P adatom on Ir(111) | r²SCAN+rVV10 | nearest Ir neighbor distance at the minimum-energy binding site: 2.30 angstrom | height above the topmost atom of the clean surface at the most stable adsorption site: 1.74 angstrom | q_Bader at the most stable adsorption site: 0.22 e | adatom spin moment magnitude (Hirshfeld) at the preferred adsorption site: 0.00 Bohr magnetons | energy of the hcp hollow relative to the fcc hollow: 0.006 eV